formula; symmetry; case; method; remark; result; observed
orthorhombic Zn3S2Se; No. 44; (100)-oriented surface, t_film = 5.7 Å; HSE06@PBE; -; CBM depth below vacuum 3.27 eV; -
Sn2Si3Ge5; C2; -; DFT (PBEsol); doubtful; average electron effective mass 0.12 m_e; -
trigonal Mn3Co3SO5; No. 157; -; DFT (PBEsol); not the ground state; net spin moment 1.50 μ_B/atom; -
cubic SiGe7; No. 215; -; DFT (PBEsol); -; "shear modulus (VRH average) 50.74 GPa; Hill-averaged Young's modulus 123.0 GPa; mixing energy relative to Si and Ge in the Fd-3m structure 6.047 meV per atom; VRH Poisson's ratio 0.211; Vickers hardness (empirical model) 7.662 GPa; polycrystalline longitudinal elastic wave velocity v_l 5.284 km s⁻¹"; -
GeSb2SeTe3; R3m; sheet, 2 layers; rev-vdW-DF2; -; "avg. NN distance r_NN 2.951 angstrom; height difference Δz between the highest and lowest atoms 24.52 angstrom; average spacing between adjacent layers 13.72 angstrom"; -
TaNbAsP; P3m1; (11-20) surface, 8.4 Å film; DFT (PBE); -; density of states N(E) averaged over approximately E_F ± 0.2 eV 0.588 states/eV per atom; -
tetragonal PbSn4Se5; No. 139; (100)-oriented surface, t_film = 4.2 Å; MACE-MPA-0 (machine-learned potential); -; specific surface energy 0.12 J/m^2; -
andalusite (Al2SiO5); -; neutral oxygen vacancy (site 2 of 4), 32-atom simulation cell; r²SCAN+D3(BJ); -; "calculated max. energy gap near E_F 4.428 eV; calculated E_LUMO − E_HOMO 4.428 eV"; undoped Al2SiO5 (andalusite, Pnnm): band gap 9.2 eV (300 K, normal-incidence specular reflectance)
orthorhombic SrAg2; No. 74; lanthanum substituting for strontium, 25% La-doped; PBEsol+D3(BJ); -; density of states N(E) averaged over approximately E_F ± 0.4 eV 0.510 states/eV per atom; -
rutile titanium(IV) oxide; -; (110)-oriented surface, t_film = 16.2 Å; rSCAN; doubtful: it includes the strain energy of another functional's geometry; specific surface energy 0.86 J/m^2; TiO2 (rutile, P42/mnm): mean surface energy 2.2 J/m² (anhydrous surface)
monoclinic Mg3ZnCdO5; No. 10; -; hybrid DFT (HSE06); -; calculated E_gap 3.62 eV; -
tetragonal Ga3Al2Sb5; No. 119; (100)-oriented surface, t_film = 8.8 Å; MACE-MPA-0+D3(BJ) (machine-learned potential); -; specific surface energy 0.67 J/m^2; -